Computed values

Within r²SCAN, Nb2RuN in P-6m2 is found to have a DOS within ~0.2 eV of E_F of 0.958 states/eV per atom, an average v_F of 2.843 10⁵ m/s, a direction-averaged Drude plasma frequency of 4.586 eV, a Drude plasma frequency for light polarized in the basal plane of 5.189 eV, a free-carrier plasma energy in the c direction of 3.040 eV and a direction-averaged resistivity scaling figure of merit (ρ_0λ) of 7.852 10⁻¹⁶ Ω m². Within r²SCAN, Sn3GeSe4 in Cm (at 1.5 GPa) is found to have a computed lowest direct bandgap of 1.246 eV.